When the wolframite-type magnesium tungstate ($\bar{1}$11)–chromium(110) interface is calculated with r²SCAN+rVV10 with HSE06 band edges, the barrier height Φ$_{Bn}$ is 0.73 eV.
When gallium nitride (10$\bar{1}$0) with a titanium diantimonide overlayer is calculated with r²SCAN with HSE06 band edges (remark: this method failed its lab check), the barrier height Φ$_{Bn}$ is 0.48 eV and the barrier height Φ$_{Bp}$ is 2.67 eV.